Calculated properties

## rhombohedral CoRh (R-3m), gold replacing rhodium (AuRh), substitution level 1/16
r2SCAN+rVV10 results
density of states within about 0.4 eV of the Fermi level: 0.960 states/eV per atom
spin polarisation near the Fermi level: -54.97 %
largest spin moment on one atom: 2.189 μB

## hexagonal Co₃Nb (P6₃/mmc), tungsten replacing niobium (WNb), substitution level 1/6
PBE results
remark: doubtful: the average over energy may be far from the value at the Fermi level itself, and can even change the other way
density of states within about 0.4 eV of the Fermi level: 1.093 states/eV per atom

## monoclinic Cr₂Ti₃N₅ (C2/m)
PBE results
remark: doubtful: the k-mesh, or the interpolation on it, may be too coarse
density of states within about 0.4 eV of the Fermi level: 0.388 states/eV per atom

## trigonal NbSi₅C₆ (P3m1)
r2SCAN results
density of states within about 0.4 eV of the Fermi level: 0.182 states/eV per atom

## rhombohedral CSi₃ (R-3)
GFN1-xTB (tight binding) results
density of states within about 0.4 eV of the Fermi level: 0.239 states/eV per atom

## orthorhombic TiHfN (Pmn2₁), neutral vacant hafnium site (VHf), 24 atoms/cell
PBE results
density of states within about 0.4 eV of the Fermi level: 0.618 states/eV per atom

## tetragonal BiPtHf (I4mm), neutral hafnium self-interstitial (Hfᵢ), 27 atoms/cell
PBE results
density of states within about 0.4 eV of the Fermi level: 0.630 states/eV per atom

## monoclinic Hf₅C₃N₂ (C2/m)
r2SCAN results
density of states within about 0.4 eV of the Fermi level: 0.215 states/eV per atom

## Sc5MnAl2C2 (I4/mmm)
r2SCAN results
density of states within about 0.4 eV of the Fermi level: 0.335 states/eV per atom
spin polarisation near the Fermi level: 16.85 %
largest spin moment on one atom: 3.692 μB

## tetragonal Hf₄CN₃ (I4/mmm)
r2SCAN results
density of states within about 0.4 eV of the Fermi level: 0.237 states/eV per atom

## hexagonal WTaS₂Se₂ (P-6m2), neutral lithium interstitial defect (Liᵢ), 24 atoms/cell
PBE+D3(BJ) results
density of states within about 0.4 eV of the Fermi level: 0.327 states/eV per atom

## trigonal MoSi₂C₃ (P3m1), antimony replacing silicon (SbSi) (site 1 of 2), doped with 12.5% antimony
PBE results
density of states within about 0.4 eV of the Fermi level: 0.380 states/eV per atom

## tetragonal Al₂InN₂As (I-4m2)
PBE results
density of states within about 0.4 eV of the Fermi level: 0.144 states/eV per atom

## YB6 (Pm-3m), neutral C interstitial, 28-atom cell
LDA results
density of states within about 0.4 eV of the Fermi level: 0.122 states/eV per atom

## rhombohedral NiPd (R-3m), indium replacing palladium (InPd), doped with 6.25% indium
PBEsol results
density of states within about 0.4 eV of the Fermi level: 1.422 states/eV per atom
spin polarisation near the Fermi level: -57.76 %
largest spin moment on one atom: 0.785 μB

## orthorhombic Al₂Mg (Cmcm)
PBE results
density of states within about 0.4 eV of the Fermi level: 0.420 states/eV per atom

## tetragonal Al₉WTi₂ (P4/mmm), gallium replacing aluminum (GaAl) (site 3 of 4), substitution level 1/18
PBEsol results
density of states within about 0.4 eV of the Fermi level: 0.591 states/eV per atom

## orthorhombic In₂Ca (Cmcm), biaxially strained by +1% in the (10-10) plane
PBEsol results
density of states within about 0.4 eV of the Fermi level: 0.188 states/eV per atom

## orthorhombic Ti₂ZrHfN₄ (Cmmm)
PBE results
density of states within about 0.4 eV of the Fermi level: 0.428 states/eV per atom

## rhombohedral Ti₂CN (R-3m)
LDA results
density of states within about 0.4 eV of the Fermi level: 0.309 states/eV per atom

## orthorhombic VInO₃ (Pnma)
PBEsol results
density of states within about 0.4 eV of the Fermi level: 0.490 states/eV per atom
spin polarisation near the Fermi level: 93.30 %
largest spin moment on one atom: 1.421 μB

## W₃TiTe₆S₂, two-dimensional crystal
revPBE results
density of states within about 0.4 eV of the Fermi level: 0.456 states/eV per atom

## ZrTiN2 (R-3m), neutral Ti-on-Zr antisite, 32-atom cell
PBE results
density of states within about 0.4 eV of the Fermi level: 0.398 states/eV per atom

## tetragonal RuHfSr₂O₆ (I4/m)
rSCAN results
density of states within about 0.4 eV of the Fermi level: 0.239 states/eV per atom
spin polarisation near the Fermi level: -98.99 %
largest spin moment on one atom: 1.445 μB

## IrCoCuAl3 (P4mm), Si substituting for Al (next to 4 Cu and 4 Ir), 1 in 12
PBEsol results
density of states within about 0.4 eV of the Fermi level: 0.316 states/eV per atom
spin polarisation near the Fermi level: 0.70 %
net spin moment of the cell: 1.151 μB
largest spin moment on one atom: 0.347 μB

## hexagonal MoZrS₄ (P-6m2)
GFN1-xTB (tight binding) results
remark: doubtful: it relaxed to a cell whose proportions differ from the given one's by over 8%
density of states within about 0.4 eV of the Fermi level: 0.232 states/eV per atom

## delta1-molybdenum mononitride
RPBE results
density of states within about 0.4 eV of the Fermi level: 0.581 states/eV per atom

## WMoN2 (P3m1), Ta substituting for Mo (site 1 of 2), 25% Ta
PBEsol results
density of states within about 0.4 eV of the Fermi level: 0.339 states/eV per atom

## cubic ordered SnAs₀.₇₅P₀.₂₅ (Pm-3m), antimony replacing tin (SbSn) (next to 6 As), substitution level 1/16
revPBE results
density of states within about 0.4 eV of the Fermi level: 0.354 states/eV per atom

## WMoC2 (Pmm2), neutral C interstitial, 32-atom cell
r2SCAN+SOC results
density of states within about 0.4 eV of the Fermi level: 0.189 states/eV per atom

## tetragonal tungsten disilicide
r2SCAN results
density of states within about 0.4 eV of the Fermi level: 0.104 states/eV per atom

## orthorhombic ordered Hf₀.₅Ti₀.₅Si (Pmn2₁), zirconium replacing hafnium (ZrHf), doped with 25% zirconium
PBEsol results
density of states within about 0.4 eV of the Fermi level: 0.349 states/eV per atom